| Compound | Symmetry | Functional | Remark | Enthalpy of formation [eV atom⁻¹] |
|---|---|---|---|---|
| LaRu2SiP | I4mm | HSE06 hybrid DFT | doubtful: it includes the strain energy of another functional's geometry | -1.2 |
| Ru3AlNi2 | P3m1 | r2SCAN+rVV10 | - | -0.1 |
| AgAlTeSe | Pm | r2SCAN meta-GGA | - | -0.5 |
| BeZn4SeTe4 | Imm2 | r2SCAN meta-GGA | - | -0.6 |
| CaNbNO2 | P4mm | MACE-MPA-0 (machine-learned potential) | - | -2.3 |
| ordered Zn0.5Cd0.5Sb2 | Pc | r2SCAN+rVV10 | doubtful: it includes the strain energy of another functional's geometry | 0.0 |
| BeAg2PbSe4 | I-4 | r2SCAN meta-GGA | - | -0.4 |
| Pb3CdTe3S | Pmmm | r2SCAN meta-GGA | - | -0.5 |
| SrMgS2O8 | P-3m1 | PBEsol+D3(BJ) | doubtful: it includes the strain energy of another functional's geometry | -2.2 |
| SrAu2O2 | I4_1/amd | MACE-MPA-0 (machine-learned potential) | - | -1.2 |
| Y2Ge2O7 | C2/m | DFT (PBEsol) | - | -2.7 |
| Au2CuAgIn8 | I4/mmm | DFT (PBEsol) | - | -0.1 |
| CsCdClBr2 | P2_1/m | DFT (PBEsol) | - | -1.4 |
| CaCdAsH | P6_3mc | MS-B86bl | - | -0.6 |
| Sr2AuSb | P4/mmm | r2SCAN meta-GGA | - | -1.0 |
| Y3AgAl3Si2 | P-62m | HSE06 hybrid DFT | - | -0.7 |
| KAuS | Cmcm | HSE06 hybrid DFT | doubtful: it relaxed to a cell whose proportions differ from the given one's by over 8% | -0.8 |
| PdIr2Si2 | P-3m1 | DFT (PBEsol) | - | -0.6 |
| La2MgZnN | P4/mmm | DFT (PBEsol) | - | -0.6 |
| HfZrSn2S8 | I-4m2 | r2SCAN meta-GGA | - | -1.0 |
| Zn2InGa3O8 | R-3m | DFT (PBEsol) | - | -1.8 |
| ScZr2Zn6 | P6/mmm | DFT-LDA | doubtful: it includes the strain energy of another functional's geometry | -0.3 |
| HfSn2Se6 | C2/m | MACE-MPA-0 (machine-learned potential) | doubtful: it includes the strain energy of another functional's geometry | -0.6 |
| ScHfTi4 | P-6 | DFT (PBEsol) | - | 0.0 |
| Ag2AuGaF6 | C2/m | DFT-LDA | doubtful: it includes the strain energy of another functional's geometry | -1.6 |
| ordered Zr4Al0.5Ga0.5 | P4/m | r2SCAN meta-GGA | - | -0.2 |
| Fe3NiCo2 | Cmmm | DFT (PBEsol) | - | 0.0 |
| TaWInC | P-6m2 | DFT (PBEsol) | - | -0.2 |
| ScPdCuZn | F-43m | DFT (PBEsol) | - | -0.5 |
| ZrCuIn2 | P4/mmm | MACE-MPA-0 (machine-learned potential) | - | -0.2 |
| SnGeCO6 | P312 | RPA@r2SCAN | - | -0.9 |
| Cs3RbS2 | P-4m2 | optPBE-vdW | - | -1.2 |